ordered Na2Si0.5Ge0.5S2O (Cm, #8) by PBEsol+D3(BJ) (remark: doubtful: it includes the strain energy of another functional's geometry) => ΔH_mix relative to Na4SiGeO6 (Cm) and Na4SiGeS6 (Cm) -25.64 meV atom⁻¹